Calculated properties

compound	theory	result
Sc<sub>2</sub>Te<sub>3</sub>(001)/trigonal SiO<sub>2</sub>(01-11) heterostructure	r2SCAN+rVV10 with HSE06 band edges	valence band step from SiO<sub>2</sub> to Sc<sub>2</sub>Te<sub>3</sub> 4.91 eV; conduction band step from SiO<sub>2</sub> to Sc<sub>2</sub>Te<sub>3</sub> -2.63 eV
C2/m BiSe2(10-1) on Fm-3m PbSe(100)	r2SCAN+rVV10 with HSE06 band edges	valence band step from PbSe to BiSe<sub>2</sub> -0.740 eV; conduction band step from PbSe to BiSe<sub>2</sub> -0.107 eV